First-principles data

(Al, H)-codoped Hf0.5Zr0.5O2 in the antipolar Pbca structure (6.25% cation and 3.12% anion substitution, respectively), zero stress, one Hf15Zr15Al2O62H2 special quasirandom structure (SQS)
functional: r²SCAN+rVV10
remark: not checked against measurements
shortest pseudocubic lattice parameter: 4.994 Å
intermediate pseudo-cubic cell parameter: 5.028 Å
long-axis lattice parameter of the pseudocubic cell: 5.206 Å